First-principles data

With LDA, we obtain for hunchunite (Au2Pb) (-1.5% biaxial strain in the (001) plane, other dimensions held) (remark: without LO-TO splitting) a highest optical phonon frequency at Γ of 231 1/cm.

With SevenNet-0 (machine-learned potential), we obtain for Cu3CdO4 [R-3m] (remark: without LO-TO splitting) a highest optical phonon frequency at Γ of 362 1/cm.

With MACE-MPA-0 (machine-learned potential), we obtain for HfCdGa2 [P4/mmm] (remark: without LO-TO splitting) a highest optical phonon frequency at Γ of 166 1/cm.

With PET-OMAD-S (machine-learned potential), we obtain for Zn4HgSeTe4 [I4mm] (remark: without LO-TO splitting) a highest optical phonon frequency at Γ of 208 1/cm.

With MACE-MPA-0 (machine-learned potential), we obtain for Hg3ZnS2Se2 [P3m1] (remark: without LO-TO splitting) a highest optical phonon frequency at Γ of 260 1/cm.

With vdW-DF2, we obtain for AsSeCl [P21/m] (remark: without LO-TO splitting) a highest optical phonon frequency at Γ of 235 1/cm.

With r2SCAN+D3(BJ), we obtain for C3H9ISn [P21/m] (at 3 GPa) (remark: without LO-TO splitting) a highest optical phonon frequency at Γ of 3206 1/cm.

Calculations on Cs3RbOCl2 [Immm] with PBEsol (remark: without LO-TO splitting) yield a highest optical phonon frequency at Γ of 213 1/cm.

Calculations on C14H12N2O4 [P-1] (at 3 GPa) with rVV10 (remark: without LO-TO splitting) yield a highest optical phonon frequency at Γ of 3179 1/cm.

With r2SCAN, we obtain for Na2NiS2 [Ibam] (remark: not the ground state; doubtful; without LO-TO splitting) a highest optical phonon frequency at Γ of 319 1/cm.

Calculations on C6H3F3 [C2/c] (at 3 GPa) with r2SCAN+D3(BJ) (remark: without LO-TO splitting) yield a highest optical phonon frequency at Γ of 3283 1/cm.

Calculations on Fe4Pt3Ni [Pmmm] with EAM (force field) (remark: without LO-TO splitting) yield a highest optical phonon frequency at Γ of 259 1/cm.